Simulation summary

crystal; symmetry; case; method; remark; result
2H-molybdenum diselenide; -; Mn in an interstitial position, in the growth that favours it most, with chemical potentials relative to the elements of -0.85 eV for Mn; r²SCAN+rVV10 with HSE06 band edges; "a lower state may be missing; not checked against measurements"; "formation energy with Fermi level at valence band top (charge +2) 0.59 eV; formation energy with Fermi level at valence band top (charge +1) 1.53 eV; formation energy with Fermi level at valence band top (charge 0) 2.77 eV; formation energy with Fermi level at valence band top (charge -1) 4.04 eV; formation energy with Fermi level in mid gap 1.98 eV"
amorphous InGaZnO_x (In/Ga/Zn molar ratio 2/3/1); -; "O atom (bonded to 2 Ga and 2 Zn; 3.75 Å from the defect) at interstitial H (charge +1; as a hydroxyl; nearest metals Zn at 2.3 Å, Ga at 2.6 Å, In at 2.6 Å, In at 2.7 Å and Ga at 2.9 Å)"; LAK on r²SCAN geometries; "such values missed their lab check; a learned potential made the glass"; quadrupole coupling C_Q of ¹⁷O -2.65 MHz
bare tetragonal SrTiO3(001), SrO-ended; -; ordered monolayer of the alcohol C4H10O (R-OH → RO* + H*, R = butyl, H* on a surface anion); r²SCAN+rVV10 on rev-vdW-DF2 geometries; this kind of calculation missed its lab check; packing density with the lowest energy per molecule (out of 3.3 and 4.95) 3.30 molecules/nm²
amorphous indium zinc oxide with an atomic In:Zn ratio of 5:1; -; "O atom (bonded to 4 In; to 3 In without the defect; 3.26 Å from the defect) at an O vacancy (charge +2; the missing O was bonded to 3 In and 1 Zn; nearest metals Zn at 2.1 Å, In at 2.4 Å, In at 2.5 Å, In at 2.6 Å and In at 3.1 Å)"; LAK on r²SCAN geometries; "such values missed their lab check; a learned potential made the glass"; quadrupole coupling C_Q of ¹⁷O 2.89 MHz
amorphous In-Ga oxide (In:Ga = 1:5); -; "Ga atom (bonded to 5 O; 3.71 Å from the defect) at interstitial H (charge -1; as H on metal; nearest metals Ga at 1.7 Å, In at 1.8 Å, Ga at 2.3 Å, In at 2.8 Å and Ga at 3.6 Å)"; HSE06 on r²SCAN geometries; "such values missed their lab check; a learned potential made the glass; usually not the lowest form at this charge"; quadrupole coupling C_Q of ⁷¹Ga 20.2 MHz
a-SiBCN (8 at.% H, Si28B24N54C8H10 supercell); -; reaction B-C + CH3OH → B-OCH3 + H-C of one molecule with one B-C bond, at one 1.6 Å bond picked as typical, with the attacked B bonded to 2 N and 1 C, and the leaving C to 2 B and 2 Si at angles of 92°, 118° and 121° to the bond; rev-vdW-DF2 on r²SCAN+rVV10 geometries; "the same calculation in r2SCAN+rVV10 missed its lab check on reaction energies; the glass is a bond-switching model; this glass's gap and easiest reactions may be those of defects"; reaction energy (from the free gas and the empty glass, negative if favourable) 1.58 eV
an O vacancy with added S near the interface of amorphous HfO2 on amorphous In2O3; -; 2.4 Å into the amorphous In2O3 from interface 1; HISS; "one site in one model; a lower structure may be missing; includes a wider rearrangement of the stack; not checked against measurements"; binding energy (positive if bound) relative to a free S atom (charge +2 before and after) 1.56 eV
Ga-on-As substitution close to the HfO2/GaAs(110) heterointerface; -; 3.1 Å into the GaAs from interface 1, the upper (110) face of GaAs against HfO2, at a site bonded to 4 Ga; DFT-HSE06; "one site in one model; includes a wider rearrangement of the stack; not converged with the cell's size; this method missed its lab check; includes rebonding"; mass-weighted displacement ΔQ between the charge states (+2/0) 20.7 amu^½ Å
unsupported (101) nanosheet comprising 6 cationic layers of t-HfO2 (P42/nmc); -; indexed on a 3.6 × 3.6 × 5.2 Å cell, with 2 H2O taken up on each face, doped with 2 Gd for Hf and 1 O vacancy per 45 Å² cell, dopants in the second cation layer at the face with the lower vacuum level before doping; PBEsol on r²SCAN+rVV10 geometries; "the same calculation in r2SCAN+rVV10 missed its lab check; the doped film is only metastable with the dopants in the middle"; segregation energy from the film's middle (negative if favorable) 0.034 eV per Gd
solid Lu(C15H26NSi)(C4H14NSi2)2 (C15H26NSi has SMILES Cc1c(C)c(C)[c-]([Si](C)(C)N2CCCC2)c1C, C4H14NSi2 has SMILES C[SiH](C)[N-][SiH](C)C); -; molecular crystal, space group P21/c, 4 formula units per primitive cell; PBE0-D4//rev-vdW-DF2; the same calculation in rev-vdW-DF2 missed its lab check on differences between like compounds; "static sublimation energy (no vibrations) 142.7 kJ/mol; sublimation enthalpy at 298 K (estimated as the static energy minus 2RT) 137.7 kJ/mol; D4 dispersion part of the static sublimation energy 167.4 kJ/mol"
homogeneous gas reaction in which SiBr4 and SiH2I2 swap ligands to yield SiBr3I and SiH2BrI; -; -; PBE0-D3(BJ)//ωB97X-D3(BJ); not checked against measurements; activation enthalpy at 298 K (from separated reactants, singlet path) 154.0 kJ/mol
amorphous Ga-Zn oxide (Ga:Zn = 1:1); -; "O atom (bonded to 4 Zn; 3.63 Å from the defect) at interstitial H (charge -1; as a hydroxyl; nearest metals Zn at 2.5 Å, Zn at 2.6 Å, Zn at 3.0 Å, Ga at 3.0 Å and Zn at 3.2 Å)"; DFT-r2SCAN; "such values missed their lab check; a learned potential made the glass; metals trap two of the electrons"; "quadrupole coupling C_Q of ¹⁷O 1.92 MHz; field-gradient asymmetry η 0.62"
aqueous cleavage of the Zn-O bond of Zn(OH)(H2O)2-OZn(OH)(H2O)2 (a cluster model of an oxide of In, Ga, Zn or Sn, such as IGZO or ITO) by HF2⁻ with NH4⁺; -; 3 further explicit waters, etchant at 1 mol/L, its parts already together, a path on which the metal first binds the new group; ωB97M-V/SMD//B3LYP-D4; "this method missed its lab check; the metal has fewer neighbors than in many solids, so may react far more easily than its film; the metal may hold too few waters; ωB97M-V's barriers on metals are below measured ones; forms with a further bridge, which can be much lower, were left out"; "Gibbs energy barrier at 25 °C (largest rise from the reactants or any minimum reached first, even off the path) 63.1 kJ/mol; log10 of the Eyring rate per bond in s⁻¹ (25 °C, 1 mol/L of preassociated etchant) 1.7"
H_Co in CoSi(100) (Co/Si-terminated, site depth 0.9 Å); -; H sits at the side of the vacancy, whose formation is included; RPBE on rescaled rev-vdW-DF2 geometries; "the same calculation in rev-vdW-DF2 missed its lab check on pure metals; the clean slab may be magnetic"; substitution energy (H taken from gaseous ½ H2, Co returned to ferromagnetic solid Co) 1.18 eV
amorphous gallium zinc oxide with an atomic Ga:Zn ratio of 1:2; -; "O atom (bonded to 4 Zn; 2.88 Å from the defect) at an O vacancy with one H 3.9 Å away (charge -1; as H on metal; the missing O was bonded to 4 Zn; the metals nearest to the vacant site are Zn at 1.6 Å, Zn at 1.8 Å, Zn at 1.9 Å, Zn at 2.1 Å and Zn at 2.9 Å)"; LAK on r²SCAN geometries; "such values missed their lab check; a learned potential made the glass; it may ionize in a larger cell; metals trap two of the electrons, and in HSE06 such forms are almost never as stable as charge +1"; quadrupole coupling C_Q of ¹⁷O 2.05 MHz
hydroxylated α-cristobalite SiO2(101) with 4.9 single silanols per nm²; -; reaction O-H* + V(NMe2)4 → O-V(NMe2)3* + HNMe2 (first ligand exchange), 1.63 nm² cell; r²SCAN+rVV10; -; "H-N distance at the transition state (a bond that the reaction forms) 1.29 Å; V-O distance at the transition state (a bond that the reaction forms) 3.67 Å; O-H distance at the transition state (a bond that the reaction breaks) 1.19 Å; V-N distance at the transition state (a bond that the reaction breaks) 1.97 Å; lower bound on the transition state's imaginary frequency 495 cm-1"
bare Si(100), with buckled dimers (p(2×2)); -; one impact of a neutral 50 eV Ar atom, incident at 75° from the normal, on a line that passes 0.90 Å from Si at the top and 1.96 Å from Si 0.7 Å below the top, slab at 0 K, depths below the host's highest atom, negative above it; r²SCAN molecular dynamics; one trajectory, not a mean; kinetic energy of the slab (at 573.3 fs) 1.98 eV
CH3C* → CH3* + C* on the Si-terminated (210) facet of HfSi in the b < c < a axis setting; -; -; rev-vdW-DF2; "not checked against measurements; the surface itself rearranges"; reaction energy (each species adsorbed separately) 0.94 eV
amorphous indium zinc oxide with an atomic In:Zn ratio of 1:2; -; O atom (neighbours Zn at 1.94 Å (which has 4 O), Zn at 1.97 Å (4 O), Zn at 2.00 Å (4 O), In at 2.24 Å (6 O)), defect-free, quenched sample 5, 1 eV broadening, energy scale calibrated to ZnO's measured peak; r²SCAN with a full core hole; "such values missed their lab check; a learned potential made the glass"; "onset of the O K-edge absorption (where the cross-section reaches 0.25 Mb) 532.09 eV; centroid of the O K-edge absorption (over 528 to 548 eV) 538.48 eV; peak energy of the O K-edge absorption (1st of 2 peaks) 534.7 eV; peak energy of the O K-edge absorption (2nd of 2 peaks) 540.9 eV"
InF3(01-12); -; ligand transfer F* + SiCl(CH3)3 → Cl* + SiF(CH3)3, which hands Cl to a top In atom (originally bonded to 6 F), 1.17 nm² cell; r²SCAN+rVV10; this method missed its lab check on barriers; "activation barrier (from the adsorbed state) 0.29 eV; transition-state energy (relative to the separated reactants) -0.20 eV; reverse barrier (from the adsorbed products) 1.09 eV"
Al(CH2CHCH2)I2 adspecies on the Al termination of NiAl(100); -; -; RPBE//rev-vdW-DF2; the same calculation in rev-vdW-DF2 missed its lab check on binding energies; "harmonic free energy of adsorption at 10 Pa (200 °C) -0.70 eV; harmonic free energy of adsorption at 10 Pa (300 °C) -0.38 eV; harmonic free energy of adsorption at 10 Pa (400 °C) -0.07 eV"
ZrO2 in the tetragonal P42/nmc phase with 6.25% strontium and 12.5% tantalum substitution on the cation sublattice; -; stress-free, one quasi-random Zr26Ta4Sr2O64 cell; DFT-HSE06; "not checked against measurements; the tetragonal cell is distorted, and is tetragonal only on average"; mean optical permittivity 4.59
cubic carbon (C); Fd-3m; pair made of substitutional Al and a C interstitial, charge -2, Cs symmetry; DFT-r2SCAN; the defect has a further local mode, which wasn't calculated; "bond length C-C (the shortest at the defect) 1.322 Å; net spin moment 1 μB"
clean monoclinic HfO2(001) slab; -; "C atom (in C5HF6O2; bonded to O and 2 C) of reacted hexafluoroacetylacetone (enol) (split into C5HF6O2 (on Hf and O) and H (on O)), coverage 0.95 per nm²"; HSE06 ΔSCF on r²SCAN+rVV10 geometries; "its lab check passed, but had no case like this; the surface is metastable, as it has a lower form; other products may be lower"; core-level C 1s binding energy (from the vacuum level of the adsorbate-free surface, calibrated to one measured line) 291.80 eV